Calculated properties

LiBaPuTe3 (Cmcm) by r²SCAN+rVV10 → mean atomic volume 33.1 A^3/atom
SrIr3Cu2 (P6/mmm) by r2SCAN → intraband plasma frequency 3.35 eV, Fermi velocity vF (rms) 3.34 ×10⁵ m/s, ρλ 16.1 ×10⁻¹⁶ Ω m², lowest Drude plasma frequency 2.06 eV, maximum Drude plasma frequency 3.84 eV, ρ0λ along the best axis 12.5 ×10⁻¹⁶ Ω m²